Crystal & Space group & Functional & 1D u_rms(Zr) at 298 K [Å] & 1D u_rms(Fe) at 298 K [Å] & 1D u_rms(Ir) at 298 K [Å] & 1D u_rms(Al) at 298 K [Å] \\
\hline
ZrFeIrAl & F-43m, #216 & r²SCAN & 0.053 & 0.062 & 0.054 & 0.067 \\